Simulation summary

hydroxyl-covered monoclinic HfO2(-111) with OH densities of 2.3 nm⁻² (terminal) and 2.3 nm⁻² (bridging), intact adsorbed CH3F, surface concentration Γ = 0.76 nm⁻² by r²SCAN on r²SCAN+rVV10 geometries → shift of the vacuum level by the adsorbate (relative to the adsorbate-free surface) -0.37 eV
zinc-blende ZnSe in F-43m, interstitial Se, net spin 1 μB at charge +1 and 0 μB at charge 0 by HISS (remark: such values missed their lab check) → relaxation energy (charge +1, from the geometry of charge 0) 0.36 eV, Huang Rhys factor (charge +1, from the geometry of charge 0) 23, effective phonon energy (charge +1, along the +1/0 configuration coordinate) 14 meV, relaxation energy (charge 0, from the geometry of charge +1) 0.42 eV, Huang Rhys factor (charge 0, from the geometry of charge +1) 23, effective phonon energy (charge 0, along the +1/0 configuration coordinate) 17 meV
lone Sb adatom at a square-microfaceted A step on Pt(111) by DFT-PBEsol (remark: not checked against measurements) → adsorption energy at the step's foot, from the free atom (negative if bound) -5.853 eV
MgO in Fm-3m, N on O's site next to Na on Mg's site, charge 0, spin 1, about C2v symmetry, nucleus: Na with 5 O at 2.15 to 2.22 Å and 1 N at 2.24 Å, part of the defect, 2.24 Å from the atom with the most spin by DD-PBE0 on HSE06 geometries (remark: the isotropic part lacks core polarization) → isotropic ²³Na hyperfine coupling a 2.95 MHz, axial ²³Na hyperfine coupling b (A∥ = a + 2b) 4.77 MHz
TiSi in Pnma, No. 62, vacancy-mediated migration of Bi, on the Si site, paired with a V_Si, axes b < c < a by DFT-r2SCAN → Bader charge of Bi (at the transition state) -1.03 e, magnetic moment of Bi (at the transition state) 0.01 μB, relaxation volume (at the transition state) 20.1 Å³, shortest Bi-Si distance (at the transition state) 2.58 Å, shortest Bi-Ti distance (at the transition state) 2.74 Å
CH3CH2OH* dissociation to CH2CH2OH* + H* on C2H5/Ru(0001) with 4.9 C2H5 species/nm², supercell area of 1.02 nm² by harmonic transition-state theory on r²SCAN+rVV10//rev-vdW-DF2 (remark: the same calculation in rev-vdW-DF2 missed its lab check on clean surfaces' barriers; the layer has a lower arrangement that the search missed; the search may have missed a lower arrangement of the layer) → log10 of the forward rate constant in s⁻¹ (200 °C) 3.9, log10 of the forward rate constant in s⁻¹ (300 °C) 5.3, log10 of the forward rate constant in s⁻¹ (400 °C) 6.3, log10 of the backward rate constant in s⁻¹ (300 °C, per site at unit coverages) 6.3, log10 of the reaction probability per collision from the gas (300 °C, if the layer doesn't block it) -5.2
V_O–2F complex near the Al2O3/GaN(0001) interface, 1.1 Å deep in a-Al2O3 on N-face GaN (000-1), interface 2 by DFT-HSE06 (remark: one site in one model) → net spin moment (charge state 0) 0.00 μB
monoclinic ZrO2, N–Hf complex (N(O)–Hf(Zr)), charge 0, spin 1/2, on the O site with 3 Zr at a mean 2.09 Å, about C1 symmetry, nucleus: O with 3 Zr at 2.17 to 2.27 Å and 1 Hf at 2.24 Å, 2.96 Å from the atom with the most spin by DFT-HSE06 (remark: this charge is never the stable one) → isotropic ¹⁷O hyperfine coupling a -5.05 MHz, axial ¹⁷O hyperfine coupling b (A∥ = a + 2b) -2.37 MHz, quadrupole coupling eQVzz/h of ¹⁷O -0.84 MHz, field-gradient asymmetry η 0.81, net spin on the atom (in its Voronoi cell) 0.014 electrons, net s spin on the atom (in its PAW sphere) 0.001 electrons